DFT results

According to PET-MAD-S 1.6 (machine-learned potential), Al7P2As3Sb2 in R3m has a B_0 of 65 GPa.